Simulation summary

Q: What does r2SCAN give for a H interstitial (Hᵢ) in platinum (Pt) (Fm3̄m) (another low site, H next to 3 Pt, 1.71 Å from the nearest ideal Pt site) (remark: run without spin, though r2SCAN would give the crystal moments)?
A: The shortest H-Pt distance is 1.78 Å.